Calculated properties

| Compound | System | Theory | Result |
|---|---|---|---|
| transition state in the aqueous cleavage of the Hf-N bond of Hf(OH)3-NHHf(OH)3 (a cluster model of the oxidised surface of a nitride of Hf) by water | 3 further explicit waters, in pure water, hydrolysis; at this point: Hf-N breaks | ωB97M-V/SMD//B3LYP-D4 | Hf-N Wiberg bond order (bond to the leaving group) 0.06; IAO partial charge of the central Hf 1.78 e; leaving N atom charge (IAO) -0.99 e |
| the first transition state in the aqueous cleavage of the Hf-N bond of Hf(OH)3-NH2 (a cluster model of the oxidised surface of a nitride of Hf) by HCl | 3 further explicit waters, etchant at 1 mol/L, its parts already together, a path on which the metal first binds the new group; at this point: Hf-Cl forms | ωB97M-V/SMD//B3LYP-D4 | Hf-N Wiberg bond order (bond to the leaving group) 0.40; IAO partial charge of the central Hf 1.72 e; leaving N atom charge (IAO) -0.78 e; Wiberg index of the developing Hf···Cl bond 0.13 |